Simulation summary

1. baddeleyite (zirconium(IV) oxide), Ta on the Zr site complexed with interstitial O: HSE06 (remark: Ta_Zr–O_i(-2) is lower with its parts further apart; shallow levels aren't counted) lowest stable charge state -2 e
2. Li3Ga(BO3)2 [P-1, triclinic], (100) face, O termination above Li2B, O and O: r²SCAN computed surface gap 4.84 eV
3. BaInNbO5 [C2/c, monoclinic], (100) face, O termination above O and BaInNbO, from the bulk band edges: r²SCAN IP 6.2 eV
4. BaPtSi [P213, cubic], (100) face, Si termination above Ba: r²SCAN specific surface energy 1.1 J/m^2
5. CsTaB2O6 [Pmn21, orthorhombic], (100) face, O termination above O and B: r²SCAN specific surface energy 1.2 J/m^2
6. HfZrO4 [Pc], Al on Hf's site next to interstitial H, an ordered alloy: HSE06 (remark: the host may rearrange around Al_Hf(+1)) Eb (Fermi level at the host's own trapped hole's level, energy cost of separating the pair) 0.11 eV
7. neodymium metaborate [C2/c, monoclinic], excess electron self-trapped as a small polaron: r²SCAN polaron stabilization energy 1.26 eV, energy level below the conduction band minimum 4.06 eV, structural distortion energy ΔE_dist 2.80 eV
8. cesium tetrabromomanganate [Pnma, orthorhombic], (100) face, Cs termination above Br and Cs, from the bulk band edges: r²SCAN+U+rVV10 IP 5.2 eV
9. hafnium(IV) selenite [P21/c, monoclinic], (10-2) face, a half layer of HfSe2 termination above O, from the bulk band edges: HSE06 electron affinity (EA) 2.1 eV
10. MnFeS2 [P-4m2, tetragonal]: r²SCAN+rVV10 computed band gap energy Eg of the free-standing monolayer 0.40 eV
11. YPd5As [P4/mmm, tetragonal], (100) face, a half layer of YPd2 termination above Pd3As: r²SCAN mean of the two principal surface stresses (tension positive) 1.1 N/m
12. cubic SrTiO3 [Pm-3m], La on Ti's site, in the growth that favours it most: r²SCAN with HSE06 band edges (remark: The perfect crystal gains by a distortion that a defect or a carrier set off in another calculation, so it is probably unstable at 0 K, and these numbers are for the undistorted form) energy of defect formation with the Fermi level at the gap centre 3.07 eV
13. YbPdGa [Pnma], (001) surface, ending in Yb over Pd: r²SCAN electron work function 2.9 eV
14. Bi2S0.312Se2.688 [Pnma], random alloy: r²SCAN+rVV10 V/N 28 Å^3/atom
15. TlAlSiO4 [Pnma, orthorhombic], F on the O site, 4c site (0.01, 0.25, 0.56), most favorable growth conditions for this defect: r²SCAN with HSE06 band edges (remark: further charges may be stable) energy of defect formation with the Fermi level at the gap centre 0.26 eV
16. rutile vanadium(IV) oxide, (110) face, O termination above V2O2: r²SCAN specific surface energy 0.3 J/m^2
17. AgZnAsS3 [Cc, monoclinic], neutral missing Zn atom, zinc-rich environment: r²SCAN unrelaxed defect formation energy 3.86 eV
18. NiSi3P4 [I-42m, tetragonal], (001) face, NiSi termination above 2 P and, on the other side, 2 P termination above 2 Si: r²SCAN average surface energy 1.11 J/m^2, average isotropic surface stress (positive = tensile) 1.5 N/m
19. W6Fe6C [Fd-3m, cubic], (100) face, a half layer of Fe termination above 2 Fe and W: r²SCAN mean of the two principal surface stresses (tension positive) 3.5 N/m
20. KCa4(BO3)3 [Ama2, orthorhombic], N on the O site, direct coordinates 0.03 0.4 0.29, Wyckoff symbol 8c: r²SCAN with HSE06 band edges (0/+) donor level above the valence band 0.55 eV, (0/+) donor level below the conduction band 5.93 eV, (-/0) acceptor level above the valence band 2.53 eV, (-/0) acceptor level below the conduction band 3.96 eV
21. LiTlS [P4/nmm, tetragonal], interstitial Li: DD-RSH-CAM (0/+) donor level above the valence band 1.73 eV, (0/+) donor level below the conduction band 0.00 eV
22. In0.378Ga0.622As [F-43m], random alloy: HSE06 computed SOC-corrected band gap 0.83 eV, computed band gap bowing parameter 0.58 eV
23. BiSiTe3 [P-31m], Si vacancy: r²SCAN+rVV10 with HSE06 band edges (remark: further charges may be stable) (0/2+) transition level above the valence band 0.17 eV, (0/2+) transition level below the conduction band 1.01 eV, (2-/0) transition level above the valence band 0.22 eV, (2-/0) transition level below the conduction band 0.96 eV, (3-/2-) triple acceptor level above the valence band 1.02 eV, (3-/2-) triple acceptor level below the conduction band 0.16 eV
24. fergusonite lutetium orthoniobate [C2/c, monoclinic], Mg on the Lu site: HSE06 (2+/3+) triple donor level above the valence band 0.44 eV, (2+/3+) triple donor level below the conduction band 4.79 eV
25. AlSnSbO6 [P-31c], Sn on Sb's site: r²SCAN with HSE06 band edges (remark: further charges may be stable) free-to-bound emission linewidth at 300 K (electron capture in charge state 0) 0.66 eV
26. Ni2FeO4 [Fd-3m, cubic]: r²SCAN first-neighbor distance r(Fe–O) 1.90 Å, first-neighbor distance r(Ni–O) 1.98 Å
27. Ge3O4 [P42/mbc, tetragonal], C on the O site, 8h site at (0.1, 0.62, 0): HSE06 (remark: further charges may be stable) (-/0) acceptor level above the valence band 1.02 eV, (-/0) acceptor level below the conduction band 2.16 eV, (2-/-) double acceptor level above the valence band 1.34 eV, (2-/-) double acceptor level below the conduction band 1.84 eV
28. chalcopyrite zinc germanium diarsenide, As on the Zn site, at the allowed chemical potentials that minimize its formation energy: r²SCAN with HSE06 band edges (remark: further charges may be stable) energy of defect formation with the Fermi level at the gap centre 1.83 eV
29. Sn(PF6)F [P1, triclinic], O on the F site, Wyckoff position 1a (0.03, 0.95, 0.43): r²SCAN+rVV10 with HSE06 band edges unpaired-spin count for q = +1 0.00, unpaired-spin count for q = 0 1, unpaired-spin count for q = -1 0.00
30. delafossite AgScO2 [R-3m], interstitial Sc: HSE06 (remark: further charges may be stable) (-/0) acceptor level above the valence band 2.91 eV, (-/0) acceptor level below the conduction band 0.60 eV, (3-/-) transition level above the valence band 3.39 eV, (3-/-) transition level below the conduction band 0.13 eV
31. BaCa2Mg9 [R-3m], (10-11) surface, ending in half a plane of Ba over Mg: r²SCAN mean of the two principal surface stresses (tension positive) 0.3 N/m
32. C15H10Cl2O [P-1], F on O's site, in equilibrium with the phases into which the crystal would decompose: r²SCAN+rVV10 with HSE06 band edges energy of defect formation with the Fermi level at the gap centre -0.05 eV